Calculated properties

The removal of one surface atom as SiH(g) on initially clean Si(111)-(2×2) adatom–rest-atom surface after adsorption of 1.3 H atoms per nm² (surface area of 1.53 nm² per cell) was studied in HSE06//r²SCAN+rVV10 (remark: not checked against measurements; an upper bound), where its removal energy of the most easily removed site found, with surface species providing any ligands equals 6.53 eV.